Computed values

1. Sn5GeC4 (Imm2): PET-MAD-S 1.6 (machine-learned potential) isotropic aggregate V$_S$ 3.105 km/s, Debye temperature (elastic) 392.6 K
2. LaNiRuGe$_2$ (I$\bar{4}$m2, No. 119): HSE12s second-order elastic constant C$_{33}$ 157.8 GPa, second-order elastic constant C$_{44}$ 90.78 GPa, VRH Poisson's ratio 0.237, speed of sound (longitudinal, polycrystalline) 5.268 km/s, isotropic aggregate V$_S$ 3.094 km/s, Debye temperature (elastic) 390.7 K
3. Fe$_2$Co$_3$Ge (P$\bar{3}$m1, No. 164), uniaxial strain ∥ [0001]: -2%: DFT-r2SCAN atomic volume 11.5 Å3/atom
4. CsRb3Fe2O4 (Amm2): DFT-HSE06 magnetic moment per atom 0.80 μ_B/atom